[r²SCAN+rVV10] Cu(111) on Ta-ended TaN(0001) (ε-TaN structure): work of interfacial separation per unit area = 4.74 J m-2, effective work of adhesion min(W_sep, 2γ_metal) = 3.71 J m-2, wetting angle = 0 °, interfacial distance = 1.94 angstrom
[r²SCAN+rVV10] InGaZnO4(11-20) [R3m]/ZnPdF6(01-12) [R-3]: interface separation energy = 0.77 J m-2, minimum atom–atom distance between film and substrate = 1.84 angstrom, interface dipole potential step ΔV = -1.36 eV
[r²SCAN+rVV10] PbTiO3(210) [P4mm]/RuSe2(100) [Pa-3]: interface separation energy = 1.02 J m-2, minimum atom–atom distance between film and substrate = 2.11 angstrom, interface dipole potential step ΔV = -0.03 eV
[r²SCAN+rVV10] Amm2 La4O4Se3(110) on P-3m1 Nd2O2Se(01-11): interface separation energy = 1.04 J m-2, minimum atom–atom distance between film and substrate = 2.28 angstrom, interface dipole potential step ΔV = -0.39 eV
[r²SCAN+rVV10] GeSe(100) [Pnma]/AgAlSe2(103) [I-42d]: interface separation energy = 0.32 J m-2, minimum atom–atom distance between film and substrate = 2.54 angstrom, interface dipole potential step ΔV = -0.58 eV
[r²SCAN+rVV10] Y2C3(110) [I-43d]/TaSi2(10-10) [P6_422]: interface separation energy = 2.86 J m-2, minimum atom–atom distance between film and substrate = 2.01 angstrom, contact potential across the interface = -1.48 eV
[r²SCAN+rVV10] Nb(110) coating on polar orthorhombic hafnia-structured ZrO2(100) (remark: this method failed a lab check: a work of adhesion's change between two substrates): work of interfacial separation per unit area = 2.41 J m-2, effective work of adhesion min(W_sep, 2γ_metal) = 2.41 J m-2, wetting angle = 92 °
[r²SCAN+rVV10] TiAl(001) [P4/mmm]/Ti3AlC(100) [Pm-3m]: interface separation energy = 4.02 J m-2, minimum atom–atom distance between film and substrate = 2.05 angstrom, contact potential across the interface = 0.33 eV
[r²SCAN+rVV10] PbZrO3(011) [Pbam]/MgTe2O5(010) [Pbcn]: interface separation energy = 1.33 J m-2, minimum atom–atom distance between film and substrate = 1.96 angstrom, interface dipole potential step ΔV = -0.25 eV
[r²SCAN+rVV10] Cu3Au(111) coating on IrO2(110): work of interfacial separation per unit area = 2.08 J m-2, effective work of adhesion min(W_sep, 2γ_metal) = 2.08 J m-2, wetting angle = 74 °, interfacial distance = 1.50 angstrom
[r²SCAN+rVV10] K3OI(100) [Pm-3m]/PbZrO3(001) [Pbam]: interface separation energy = 1.93 J m-2, minimum atom–atom distance between film and substrate = 1.96 angstrom, interface dipole potential step ΔV = -2.17 eV
[r²SCAN+rVV10] P63/mmc Zr(0001) on C2/m Y2Si2O7(110) (remark: this method failed a lab check: work of separation): interface separation energy = 1.61 J m-2
[r²SCAN+rVV10] Pmn21 Cu2CdSiS4(010) on P4/nmm PrSF(001): interface separation energy = 0.42 J m-2, minimum atom–atom distance between film and substrate = 2.23 angstrom, interface dipole potential step ΔV = 0.09 eV
[r²SCAN+rVV10] Ru(0001) coating on Ta2C(01−12): work of interfacial separation per unit area = 4.49 J m-2, effective work of adhesion min(W_sep, 2γ_metal) = 4.49 J m-2, wetting angle = 67 °, interfacial distance = 1.92 angstrom
[r²SCAN+rVV10] RuSb2(110) [Pnnm]/TeO2(101) [P4_12_12]: interface separation energy = 0.61 J m-2, minimum atom–atom distance between film and substrate = 2.14 angstrom, interface dipole potential step ΔV = -0.11 eV
[r²SCAN+rVV10] Na2HgO2(001) [I4/mmm]/WSe2(0001) [P6_3/mmc]: interface separation energy = 0.31 J m-2, minimum atom–atom distance between film and substrate = 3.07 angstrom, interface dipole potential step ΔV = -0.44 eV
[r²SCAN+rVV10] Ag2SO4(111) [Fddd]/LuTaO4(010) [P2/c]: interface separation energy = 0.61 J m-2, minimum atom–atom distance between film and substrate = 2.37 angstrom, interface dipole potential step ΔV = -0.37 eV
[r²SCAN+rVV10] AlInAs2(001) [P-4m2] [zincblende (100)]/SnO(001) [P4/nmm]: interface separation energy = 0.26 J m-2, minimum atom–atom distance between film and substrate = 3.40 angstrom, interface dipole potential step ΔV = 0.50 eV
[r²SCAN+rVV10] SrSi6N8(010) [Imm2]/HfO2(010) [Pbca]: interface separation energy = 2.07 J m-2, minimum atom–atom distance between film and substrate = 1.65 angstrom, interface dipole potential step ΔV = 0.63 eV
[r²SCAN+rVV10] Fe(110) [Im-3m]/GaF3(10-14) [R-3c] (remark: this method failed a lab check: work of separation): interface separation energy = 1.53 J m-2
[r²SCAN+rVV10] GeTe(110) [Fm-3m]/LiTa3O8(110) [C2/c]: interface separation energy = 0.28 J m-2, minimum atom–atom distance between film and substrate = 2.01 angstrom, interface dipole potential step ΔV = -0.61 eV
[r²SCAN+rVV10] TiN(001) coating on rutile-structured SiO2(100) (remark: this method failed a lab check: a work of adhesion's change between two substrates): work of interfacial separation per unit area = 0.42 J m-2, effective work of adhesion min(W_sep, 2γ_metal) = 0.42 J m-2, wetting angle = 140 °
[r²SCAN+rVV10] CaGa2As2(11-20) [R-3m]/BaSiF6(11-20) [R-3m]: interface separation energy = 0.73 J m-2, minimum atom–atom distance between film and substrate = 2.35 angstrom, interface dipole potential step ΔV = 0.55 eV
[r²SCAN+rVV10] Hf(0001) on LiYF4(112) (scheelite structure) (remark: this method failed a lab check: a work of adhesion's change between two substrates): work of interfacial separation per unit area = 0.91 J m-2, effective work of adhesion min(W_sep, 2γ_metal) = 0.91 J m-2, wetting angle = 125 °